- potassium trithioantimonate(III) (K3SbS3) in #198, temperature: 300: Boltzmann equation in PET-MAD, on a structure that the potential relaxed and DFT didn't mean lattice thermal conductivity κ_L at 300 K (BTE, machine learning potential) 0.368 W/mK, largest eigenvalue of the κ_l tensor at 300 K (MLIP + BTE) 0.37 W/mK, κ_L along the lowest-κ direction at 300 K (MLIP, BTE) 0.37 W/mK, MLIP-based Boltzmann-transport lattice thermal conductivity anisotropy (highest/lowest direction) at 300 K 1.00, average lattice thermal conductivity without isotope scattering at 300 K from the Boltzmann transport equation with a machine-learned interatomic potential 0.37 W/mK, MLIP-BTE average phonon linewidth normalized by frequency at 300 K 7.87 %
- LaIrGe2 in Cmcm, (021) surface: r2SCAN WF 2.94 eV
- Mg2HgTe3 in #9: r2SCAN+rVV10 (remark: without LO-TO splitting) highest optical phonon frequency at Γ 268 cm⁻¹
- Li4VO4F in #9: r2SCAN density ρ 2.43 g/cm3, decomposition energy ΔE_d (compound minus competing phases) 42 meV per atom, E_coh per atom 4.95 eV per atom